gas-phase reaction SiF4(PMe3) → SiF4 + PMe3 | ωB97M(2)//PBE0-D3(BJ) (remark: not checked against measurements) | enthalpy of bond dissociation at 298 K: 13.3 kJ mol⁻¹
amorphous indium gallium zinc oxide with an atomic ratio of In:Ga:Zn = 2:2:1, H atom (of a hydroxyl; nearest O at 0.973 and 2.29 Å; its O has In at 2.22 Å (which has 5 O), In at 2.28 Å (6 O), In at 2.42 Å (5 O)) at interstitial H (charge +1; as a hydroxyl; nearest metals In at 2.6 Å, In at 2.8 Å, In at 2.9 Å, In at 3.0 Å and Ga at 3.1 Å) | LAK on r2SCAN geometries (remark: such values missed their lab check, which had only other elements; a learned potential made the glass) | ²H quadrupole coupling constant C_Q: 0.276 MHz | η (EFG): 0.03
fluorine–strontium neutral-atom pair in isolation, lowest electronic state found, positive if the Sr end is positive | scalar-relativistic r2SCAN | dipole moment function μ(R) at R = 1 Å: -3.01 D | dipole moment function μ(R) at R = 1.1 Å: -2.98 D | dipole moment function μ(R) at R = 1.2 Å: -2.50 D | dipole moment function μ(R) at R = 1.3 Å: -1.78 D | dipole moment function μ(R) at R = 1.4 Å: -1.01 D | dipole moment function μ(R) at R = 1.5 Å: -0.28 D
O_i defect in amorphous In-Ga-Zn oxide, cation ratio In:Ga:Zn = 3:1:1, charge -1, with O bonded to Ga at 1.96 Å, Zn at 2.01 Å, In at 2.34 Å, In at 2.36 Å | DFT (r2SCAN) (remark: a learned potential made the glass) | Bader charge on that O atom: -1.01 e
clean α-Al2O3(0001), reacted InMe3 (split into CH3In (on O) and 2 × CH3 (on Al)), coverage 0.73 per nm² | r2SCAN on r2SCAN+rVV10 geometries (remark: other products may be lower) | ΔE_vac (adsorbate-covered minus adsorbate-free surface): 0.14 eV
amorphous InGaZnO4 of low density (5.53 g/cm³), H atom (neighbours Ga at 1.63 Å (which has 3 O), In at 1.90 Å (4 O); nearest O at 2.64 and 2.70 Å) at an O vacancy holding one H (charge -1; as H on metal; the missing O was bonded to 1 In and 2 Ga; nearest metals Ga at 1.6 Å, In at 2.1 Å, Ga at 2.5 Å, Zn at 3.4 Å and In at 3.5 Å) | DFT (r2SCAN) (remark: such values missed their lab check, which had only other elements; a learned potential made the glass; metals trap two of the electrons, and in HSE06 such forms are almost never as stable as charge +1; includes a lasting rearrangement of the glass) | ²H quadrupole coupling constant C_Q: 0.089 MHz | η (EFG): 0.16
single Sr atom on freestanding pristine monolayer MoS2 in the 1H phase | HSE06+rVV10 on r2SCAN+rVV10 geometries (remark: not checked against measurements; assumes that the spin changes freely) | out-of-plane migration barrier through the layer from the landing site: 8.45 eV
GaN (P63mc), wurtzite structure, under a constant hydrostatic pressure of 4 GPa, in shear on (0001) along [1-100], other stresses relaxed, stress and strain counted from the hydrostatic state | DFT (r2SCAN) | enthalpy change on shearing to 1.4% strain at constant pressure: 0.7 meV per atom | enthalpy change on shearing to 3.5% strain at constant pressure: 4.1 meV per atom | enthalpy change on shearing to 7% strain at constant pressure: 16.4 meV per atom | enthalpy change on shearing to 10.5% strain at constant pressure: 36.7 meV per atom | enthalpy change on shearing to 14% strain at constant pressure: 64.4 meV per atom | enthalpy change on shearing to 17.5% strain at constant pressure: 98.8 meV per atom
the reaction WOF4(g) + 5/3 Si3H8(g) → WSi2(s) + 2 SiF2(g) + SiO(g) + 20/3 H2(g) | optB88-vdW//rev-vdW-DF2 (remark: this method missed its lab check, putting depositions too far uphill) | ΔE_elec of reaction: 0.09 eV | Gibbs free energy change at 200 °C for gaseous reactants and products each at 1 bar: -4.11 eV | Gibbs free energy change at 300 °C for gaseous reactants and products each at 1 bar: -4.90 eV | Gibbs free energy change at 400 °C for gaseous reactants and products each at 1 bar: -5.70 eV
hexagonal AlB2 (P6/mmm), (0001) top surface, current in that plane and perpendicular to [11-20], single crystal with fully diffuse surfaces | r2SCAN + a Boltzmann size-effect model (remark: not checked against measurements; its bulk resistivity comes from a calculation that missed its lab check) | 295 K resistivity of a 5 nm-thick film: 17.2 micro-ohm cm | 295 K resistivity of a 10 nm-thick film: 11.1 micro-ohm cm | 295 K resistivity of a 20 nm-thick film: 7.70 micro-ohm cm
slab model of the orthorhombic Pca21 Hf0.5Zr0.5O2 (100) surface (free-standing, 8 cation layers), polar axis c, Hf and Zr in alternate planes, with 2 H2O taken up on each face per 26 Å² cell | one-shot HSE06 on r2SCAN+rVV10 orbitals and geometries (remark: not checked against measurements; sensitive to the arrangement of H; the k-mesh can miss a band edge) | electron affinity E_vac − E_C (bulk E_C, surface with positive bound polarization charge): 1.08 eV | bulk-based EA of the negatively polarized surface: 1.51 eV
substitutional Sc on the Al sublattice at the Σ3 (112)/[1-10] STGB in L1_2 Al3Sc, one antisite atom per 1.64 nm² | DFT (r2SCAN) (remark: not checked against measurements; the host has moments that may be an artifact; the cut leaves faces that lie above the crystal's plain ones) | Rice-Wang change in work of separation per antisite atom, with the antisite atom left at its as-cleaved site (negative = embrittling): 1.19 eV | change in the work of separation per area (antisite atom left where the cleavage finds it): 0.12 J/m² | free-surface segregation energy from a substitutional site in bulk Al3Sc (negative if bound) (antisite atom left where the cleavage finds it): -0.70 eV
F_O in amorphous In-Ga-Zn-O (In:Ga:Zn = 2:3:1), Fermi level at the conduction band minimum, against ½F2 and ½O2 | DFT (r2SCAN) (remark: a learned potential made the glass; not checked against measurements; some of its traps are shallow in r2SCAN, and may ionise in a larger cell) | formation energy spread (1σ) over sites at charge -1: 0.69 eV
splitting of MoH(CO)* into co-products MoH* and CO* on the (110) face of molybdenum | harmonic transition-state theory on RPBE//rev-vdW-DF2 | log10(k_f/s⁻¹) at 200 °C: 7.8 | log10(k_f/s⁻¹) at 300 °C: 8.8 | log10(k_f/s⁻¹) at 400 °C: 9.4 | lg(k_rev/s⁻¹) at 300 °C, site-normalised, unit coverages: 12.1
clean (110) facet of W, reaction HfCpCl3 → Hf(C5H5)Cl2* + Cl* (HfCpCl3 = trichloro(cyclopentadienyl)hafnium) at a full inhibitor layer of butanethiol (bound by BuSH → C4H9* + S* + ½ H2; 2.7 per nm²), less one molecule per cell,, 1.48 nm² cell | rev-vdW-DF2//r2SCAN+rVV10 (remark: not checked against measurements) | energy of the transition state with respect to the separated reactants: -1.32 eV | activation energy E_a referenced to the adsorbed state: 0.31 eV | reaction energy with the products still adsorbed, referenced to the separated reactants: -1.70 eV
gas-phase dissociative ionization e⁻ + AlH3(SMe2) → AlH3⁺ + Me2S + 2 e⁻ | PBE0-D3(BJ)//ωB97X-D3(BJ) (remark: not checked against measurements) | E_th (thermochemical, 0 K): 11.19 eV
amorphous Ti35Al15N50 | DFT (r2SCAN) (remark: not checked against measurements; a learned potential made the glass) | density: 4.16 g/cm³ | rough bulk modulus: 170 GPa
(110)-oriented IrAl with Al(N(CH3)2)2Cp adsorbed on its Al/Ir-terminated surface | detailed balance with unit sticking on RPBE//rev-vdW-DF2 (remark: the same calculation in rev-vdW-DF2 missed its lab check on binding energies) | common logarithm of the desorption rate coefficient k_des in s⁻¹ at 200 °C: 8.3 | common logarithm of the desorption rate coefficient k_des in s⁻¹ at 300 °C: 10.6 | common logarithm of the desorption rate coefficient k_des in s⁻¹ at 400 °C: 12.2
amorphous indium gallium zinc oxide with an atomic ratio of In:Ga:Zn = 3:1:2, O atom (neighbours Ga at 1.85 Å (which has 4 O), Zn at 1.90 Å (4 O), Zn at 2.00 Å (4 O); 2.37 Å from the defect) at interstitial H (charge 0; as H on metal; nearest metals Zn at 1.9 Å, In at 2.0 Å, Ga at 2.6 Å, In at 2.9 Å and Zn at 3.0 Å) | LAK on r2SCAN geometries (remark: a learned potential made the glass; the structure isn't a minimum in HSE06; this form is never the stable one in HSE06) | ¹⁷O a_iso: -25.7 MHz | principal ¹⁷O HFCC (smallest in magnitude): -6.7 MHz | ¹⁷O hyperfine principal value (intermediate in magnitude): -6.8 MHz | largest-magnitude principal value of the ¹⁷O hyperfine tensor: -63.5 MHz
Si on Ga's site near the interface of Si3N4 on the polar faces of GaN, 5.9 Å into the GaN from interface 1, the Ga face, (0001), of GaN against Si3N4, at a site bonded to 4 N | hybrid DFT (HSE06) (remark: one site in one model; shallow levels aren't counted) | stable charge state for E_F from E_V to E_C in GaN: 1 e
gaseous Mo(CO)2(CNMe), name: dicarbonyl(methyl isocyanide)molybdenum | PBE0-D3(BJ)//ωB97X-D3(BJ) | VIE: 7.07 eV
Si substituting for Ti at the coincidence interface of C54 TiSi2(001) with two sheets of graphene, one antisite atom per 0.59 nm², matched at 1:4 surface cells, rotated by 0.1°, graphene strained by -2.8% and -3.4%, with a the shortest axis and c the longest | rev-vdW-DF2 (remark: the same calculation in r2SCAN missed its lab check; an idealized interface, with no sites tried inside the graphene) | change in work of separation per antisite atom from the Rice–Wang model, antisite on the TiSi2 fracture surface, negative for embrittlement: -0.59 eV
4H-SiC, Zn-on-Si substitution (Zn_Si), 4H polytype, hexagonal (h) Si site, neutral, 2 unpaired electrons, 1e20 defects/cm³, averaged over directions | r2SCAN + T-matrix and Boltzmann transport (remark: this method missed its lab check; leaves out scattering by the defect's spin or reorientation; rough, as its electronic state depends on the k-points) | lattice thermal conductivity κ_L at 200 K: 289 W m-1 K-1 | lattice thermal conductivity κ_L at 400 K: 127 W m-1 K-1 | lattice thermal conductivity κ_L at 600 K: 87.6 W m-1 K-1
Gd,Sc-codoped polar orthorhombic (Pca2_1) HfO2 with Gd on 6.25% and Sc on 6.25% of the cation sites and compensating vacancies on 3.12% of the O sites, stress-free, one quasi-random Hf28Gd2Sc2O62 cell, uniform polarization reversal with oxygen crossing the cation planes, through Pbcm | DFT (LDA) (remark: the same calculation in r2SCAN+rVV10 missed its lab check; real films switch at far lower fields) | intrinsic switching field from the maximum slope of the energy path, forward: 20.2 MV/cm | backward-switching intrinsic E_c, from the steepest gradient of the energy–polarization path: 22.0 MV/cm